Simulation summary

Dy3Er3Pb2B2(102) surface (space group Amm2, orthorhombic) | DFT (r2SCAN) | surface formation energy 1.15 J/m²
WSiP3 (space group P-3m1, trigonal) | hybrid DFT (HSE06) | computed band gap 0.93 eV